At the r²SCAN level, nitrogen vacancy near the interface of silicon (001) with Si₂N₂O (a-Si₂N₂O, 2.6 Å from interface 2, 3-Si-bonded site, E_F at Si VBM, chemical potential from the N₂ molecule) (remark: one site in one model; the defect moves or rebonds away from this site; a lower state of another sort isn't counted; not checked against measurements) shows a formation energy (charge 0) of 3.57 eV and a formation energy (charge -1) of 4.72 eV.